{"compound": "CrNb5", "space_group": "Cmmm", "method": "MACE-MPA-0 (machine-learned potential)", "E_form [eV/atom]": 0.0}
{"compound": "MoO10V2W", "space_group": "P-4", "method": "rVV10", "remark": "not the ground state", "E_form [eV/atom]": -2.3}
{"compound": "NiPt2Si6", "space_group": "P-3m1", "method": "mBEEF", "E_form [eV/atom]": -0.4}
{"compound": "Ba2O18PbV6", "space_group": "C222", "method": "PBEsol", "E_form [eV/atom]": -2.5}
{"compound": "MoS3TaTe", "space_group": "P3m1", "method": "rVV10", "E_form [eV/atom]": -0.8}
{"compound": "B2Br2O3Sn", "space_group": "P31m", "method": "r2SCAN", "remark": "doubtful: it includes the strain energy of another functional's geometry", "E_form [eV/atom]": -1.5}
{"compound": "ilmenite-type MnGeO3", "space_group": "R-3", "method": "vdW-DF2", "E_form [eV/atom]": -1.7}
{"compound": "LaPd4Zn2", "space_group": "I4/mmm", "method": "PET-OMat-S (machine-learned potential)", "E_form [eV/atom]": -0.7}
{"compound": "CdHgZn2Te4", "space_group": "I-4", "method": "r²SCAN+D3(BJ)", "E_form [eV/atom]": -0.4}
{"compound": "NaIr2", "space_group": "Fd-3m", "method": "optB88-vdW", "E_form [eV/atom]": 0.3}
{"compound": "LiVF6", "space_group": "C2/m", "method": "RPA@r²SCAN", "E_form [eV/atom]": -2.8}
{"compound": "SnGe2Si2C", "space_group": "P1", "method": "HSE06", "E_form [eV/atom]": 0.3}